DFT results

Crystal	Case	Theory	Bond distance of the new Ge–H bond in the final state [angstrom]
Ge(100)(2×1)-H, one H atop each dimer atom	etch step H(g) → H (on its neighbour Ge), with the surface's Ge-Ge parted (the first reaction of H• near the Ge-Ge back bond of (*Ge)2(*GeH)GeH), 1.28 nm² supercell	r2SCAN+rVV10	1.56